First-principles data

We ran PET-OMAD-S (machine-learned potential) on a (11$\bar{2}$0) slab of gallium phosphide (GaP) in R$\bar{3}$m (3.9-Å-thick slab) and found that its E$_{surf}$ is 0.85 J/m2. Experimentally, GaP (zinc-blende, F-43m) has a surface energy of 1.9 J/m² ((110) face).
When a (001) slab of Ge2 Mg6 Si1 in Immm (6.7-Å-thick slab) is calculated with PBEsol, the calculated VBM–CBM gap is 0.00 eV.
When a neutral Zn vacancy defect (site 2 of 2) in Ge1 N4 Sn1 Zn2 in Pc (simulation box of 32 atoms) is calculated with PBEsol+U, the total spin magnetic moment of the cell is 2 μ_B and the largest atomic spin magnetic moment is 0.294 μ_B.
We ran PBE+D3 on a (110) slab of Au-Sn compound AuSn$_4$ in Ccce (11.4-Å-thick slab) and found that its electron work function is 4.08 eV.
We ran PBEsol on In replacing Ge in Ge2 N4 Si1 in I$\bar{4}$2d (12.5% In substitution) and found that its cell parameter a is 6.824 angstrom, its lattice parameter c is 6.644 angstrom, its average nearest-neighbor distance at the 4-coordinate dopant site is 2.073 angstrom and its relative variation of the volume per atom is 3.180 %.
We ran r2SCAN+rVV10 on a (10$\bar{1}$1) slab of Ge1 Sb2 Se2 Te2 in R$\bar{3}$m (3.5-Å-thick slab) (remark: doubtful: it includes the strain energy of another functional's geometry) and found that its E$_{surf}$ is 0.47 J/m2.
When a neutral B-on-Ga antisite in Al1 B2 Ga1 N4 in P3m1 (vs. pure elements, 32 atoms/cell) is calculated with PBE (remark: doubtful: it includes the strain energy of another functional's geometry), the energy of formation is -2.71 eV.
We ran rev-vdW-DF2 on the (10-10) surface of MoCrC2 in P-3m1 (9.7 Å film) (remark: doubtful) and found that its N(E) within ~0.2 eV of E$_F$ is 0.546 states/eV per atom.
We ran r2SCAN on silver aluminum sulfide (AgAlS$_2$) in P3m1 (remark: doubtful: it includes the strain energy of another functional's geometry) and found that its formation energy from the elements is -0.85 eV/atom.
We ran PBEsol on Ga2 In1 N6 Sc1 Y2 in Cm and found that its formation energy from the elements is -0.89 eV/atom.
When S8 Si1 Sn3 in C2/m is calculated with rVV10 (remark: doubtful), the orientationally averaged effective hole mass (harmonic average) is 0.691 m_0.
We ran PET-OMAD-S (machine-learned potential) on TaNb3N4 in C2 and found that its incompressibility is 300 GPa.